## Mg3BN3 [No. 123]
r²SCAN results
softest optical mode frequency at q = 0 (negative if unstable): 152.9 1/cm

## Ge2SnSSe2 [No. 44]
PET-OMat-S (machine-learned potential) results
softest optical mode frequency at q = 0 (negative if unstable): -128.0 1/cm

## MgZn2Se3 [I-4m2]
GGA-PBEsol results
softest optical mode frequency at q = 0 (negative if unstable): 65.21 1/cm
mean clamped-ion dielectric constant: 6.395
directionally averaged long-wavelength refractive index: 2.529

## COSe [R3m], +1.5% biaxial strain in the (10-10) plane
DFT-LDA results
softest optical mode frequency at q = 0 (negative if unstable): 89.05 1/cm